r²SCAN run on 2H-aluminum nitride, cobalt on the aluminum site (Co_Al), charge +2 finished: displacement of Co from the lattice site = 0.02 Å